Crystal  Symmetry  Functional  Energy spacing of the two uppermost valence bands [eV]
FeGeSe  P2_1/c  DFT-r2SCAN  0.00
ZnTbCsTeSe2  Cmcm  r²SCAN+rVV10  0.08